First-principles data

Task: estimate the HSE06 result for the CdZn3Se2Te2 (11-20) surface (P3m1) (4.2 Å thick).
Answer: surface energy 0.15 J/m^2

Q: What does HSE06 give for a neutral tungsten-on-niobium antisite (W_Nb) in NbWRuCo5 (Pmm2) (32 atoms/cell)?
A: The density of states within about 0.4 eV of the Fermi energy is 0.409 states/eV per atom.

Q: What does LDA give for a nickel-on-chromium substitution (Ni_Cr) in CrTiWN3 (P3m1) (1 of 4 replaced) (remark: doubtful: it includes the strain energy of another functional's geometry)?
A: The substitution energy E_sub is 3.34 eV.

Q: What does HSE06 give for a neutral La vacancy (site 1 of 2) in La3Cu4Zn7 (C2/m) (28-atom cell, from the pure elements) (remark: doubtful: it includes the strain energy of another functional's geometry)?
A: The defect formation energy is 2.62 eV.

Task: estimate the r2SCAN result for Ta3WCu4Al4 (Cm).
Answer: unit cell dimension a 8.461 Å, b-axis lattice constant 5.001 Å, lattice constant c 7.989 Å and angle β between the conventional lattice vectors a and c 90.01 deg

Q: What does HSE06 give for TiTeSe4O12 (P-1) (remark: doubtful: it includes the strain energy of another functional's geometry)?
A: The ΔE_mix vs. P21/c TeSe2O6 and P21/c TiSe2O6 is 3.857 meV atom⁻¹.

Task: estimate the PBEsol+DMFT result for Cu9Co2Sb (P-3m1) (remark: not the ground state).
Answer: calculated Eg 0.00 eV

Task: estimate the HSE06 result for the (001) surface of FePd3Cu (Cmcm) (7.7 Å film) (remark: doubtful: it includes the strain energy of another functional's geometry).
Answer: surface energy 1.55 J/m^2

Task: estimate the HSE06 result for the (110) surface of Y4CuIn (P21/m) (8.3 Å film).
Answer: calculated Eg 0.00 eV

Task: estimate the HSE06 result for CdGaSbSe (R3m).
Answer: calculated largest eigenvalue gap in the neighborhood of the Fermi level 0.953 eV and calculated occupied-unoccupied gap 0.953 eV

Q: What does SevenNet-0+D3(BJ) (machine-learned potential) give for CaAgF4 (I41/a)?
A: The c44 is 13.63 GPa, the polycrystalline Poisson's ratio ν (Hill average) is 0.368, the aggregate compressional wave velocity VP is 4.181 km s⁻¹, the transverse elastic wave velocity in the polycrystal is 1.912 km s⁻¹ and the Debye temperature ΘD from the average sound velocity is 265.2 K.

Task: estimate the r2SCAN result for a neutral vacancy on the lead sublattice (V_Pb) (site 2 of 5) in Pb4SeTe3 (C2/m) (relative to the pure elements, supercell of 48 atoms).
Answer: defect formation energy 2.26 eV